LaAu$_{2}$GaSi (P4/nmm) / r²SCAN / resistivity times mean free path along worst axis: 20.2 ×10⁻¹⁶ Ω m²